Within r2SCAN+rVV10, amorphous 37Ta2O5·13.7SiO2·49.3TeO2 (remark: a learned potential made the glass) is found to have a harmonic specific heat at 500 K of 0.391 kJ/(kg K) and a harmonic specific heat at 600 K of 0.406 kJ/(kg K).

Within r²SCAN, Fe81Co5B14 metallic glass (remark: a learned potential made the glass) is found to have a density (d) of 7.471 g cm⁻³, a mean number of nearest neighbours of 12.344, an average bond length d_avg of 2.508 Å and a ΔE_form of 0.067 eV/atom.